Al₄ZnMgSe₈ (F4̄3m, #216) by r2SCAN meta-GGA (remark: doubtful: it includes the strain energy of another functional's geometry) -> mixing energy relative to ZnAl₂Se₄ and MgAl₂Se₄ in the Fd3̄m structure 1.930 meV per atom